First-principles data

According to r2SCAN, the tetragonal Si2C (110) surface (I41/amd, no. 141) (8.0 Å slab) has a density of states within about 0.2 eV of the Fermi energy of 0.158 states/eV per atom.
At the r²SCAN+rVV10 level, the trigonal Cu5Ni (11-20) surface (P-3m1, no. 164) (7.5 Å slab) shows a density of states within about 0.2 eV of the Fermi energy of 0.442 states/eV per atom, a spin polarization around the Fermi energy of -18.62 % and a largest atomic spin magnetic moment of 0.643 μ_B.
At the EV93 level, orthorhombic Zr3GeO (Cmcm, no. 63) shows a density of states within about 0.2 eV of the Fermi energy of 0.382 states/eV per atom.
At the HSE06 level, tetragonal SnInPd2Sr (P4/nmm, no. 129) shows a density of states within about 0.2 eV of the Fermi energy of 0.469 states/eV per atom.
At the HSEsol level, the tetragonal InNi2Pu2 (100) surface (P4/mbm, no. 127) (10.6 Å slab) (remark: not the ground state) shows a density of states within about 0.2 eV of the Fermi energy of 0.523 states/eV per atom, a spin polarization around the Fermi energy of 13.52 % and a largest atomic spin magnetic moment of 4.845 μ_B.
According to r2SCAN, tetragonal CoSmSb2 (P4/nmm, no. 129) has a density of states within about 0.2 eV of the Fermi energy of 1.313 states/eV per atom, a spin polarization around the Fermi energy of 59.69 % and a largest atomic spin magnetic moment of 5.598 μ_B.
At the HSE06+D3(BJ) level, rhombohedral TaZrTiSe6 (R3, no. 146) shows a density of states within about 0.2 eV of the Fermi energy of 0.335 states/eV per atom.
At the r2SCAN level, the orthorhombic CuV5 (010) surface (Cmmm, no. 65) (12.0 Å slab) shows a density of states within about 0.2 eV of the Fermi energy of 1.488 states/eV per atom.
According to PBEsol, the tetragonal InLaMgSr (110) surface (P4mm, no. 99) (13.9 Å slab) has a density of states within about 0.2 eV of the Fermi energy of 0.977 states/eV per atom.
According to PBEsol, the rhombohedral Al2CuNi (11-20) surface (R3m, no. 160) (6.8 Å slab) has a density of states within about 0.2 eV of the Fermi energy of 0.679 states/eV per atom.
According to LDA, a (0001) film of MoRu2 (about 13 Å thick, with Co for the outermost Ru) has a density of states within about 0.2 eV of the Fermi energy of 1.254 states/eV per atom, a spin polarization around the Fermi energy of -5.64 % and a largest atomic spin magnetic moment of 0.361 μ_B.
According to HSEsol, the (11-20) surface of Ti4SiC2S (P-6m2) (4.6 Å film) has a density of states within about 0.2 eV of the Fermi energy of 0.233 states/eV per atom.
At the PBEsol level, the trigonal Cu2CeLiP2 (11-20) surface (P-3m1, no. 164) (5.9 Å slab) (remark: doubtful) shows a density of states within about 0.2 eV of the Fermi energy of 1.464 states/eV per atom.
At the r2SCAN level, a thin film exposing the (110) face of NiSc (≈9 Å thick, Ni → Pd substitution at the outermost Ni sites) shows a density of states within about 0.2 eV of the Fermi energy of 0.624 states/eV per atom.
At the HSE03 level, the monoclinic CrMo4V8 (110) surface (C2/m, no. 12) (7.6 Å slab) shows a density of states within about 0.2 eV of the Fermi energy of 0.855 states/eV per atom.
According to r2SCAN, the orthorhombic Ga2AuMgBa (100) surface (Imm2, no. 44) (4.5 Å slab) has a density of states within about 0.2 eV of the Fermi energy of 0.436 states/eV per atom.